DFT results

adsorbed Ta monomer on Au(111) stretched biaxially by 3%; DFT (PBEsol) (remark: not checked against measurements; the adatom is metastable, as it's lower once it enters or rearranges the surface); activation energy for adatom exchange with a surface atom 0.090 eV
Ti/Cu(110) (single adatom); DFT (PBEsol) (remark: the same calculation in r2SCAN+rVV10 missed its lab check on barriers; the adatom is metastable, as it's lower once it enters or rearranges the surface); activation energy for adatom exchange with a surface atom 0.170 eV
a single Pt adatom on Mo(100); r2SCAN+rVV10 (remark: this method missed its lab check on barriers; probably depends on the cell's size; the slab's magnetism may be an artefact); activation energy for adatom exchange with a surface atom 1.099 eV